* TaNb$_3$N$_4$O$_4$ (space group Cm, No. 8): PBEsol lowest optical-branch frequency at the BZ center (negative for an imaginary mode) 69.13 cm⁻¹
* Ga$_3$Al$_3$Te$_2$SeS$_3$ (space group P31m, No. 157): r2SCAN+rVV10 volume per atom 25.3 Å^3/atom